When Ba1 Ca1 Li2 P2 (space group P-3m1, #164) is calculated with r2SCAN-L, the mean electron effective mass is 0.52 electron masses.